When a Ga atom (bonded to 4 O; 4.00 Å from the defect) at an O vacancy (charge +2; the missing O was bonded to 3 In and 1 Zn; nearest metals Zn at 1.7 Å, In at 2.2 Å, In at 2.3 Å, Ga at 3.1 Å and Ga at 3.3 Å) in amorphous InGaZnO4 is calculated with HSE06 on r2SCAN geometries (remark: such values missed their lab check; a learned potential made the glass; includes a lasting rearrangement of the glass), the quadrupole coupling C_Q of ⁷¹Ga is 23.4 MHz.